Crystal; Symmetry; Method; Volume [Å³/atom]
Br2 H4 Ni1 O2; C2/m; PBEsol; 14.2
Ba1 Pt1 Sn1; P-6m2; r2SCAN; 30.1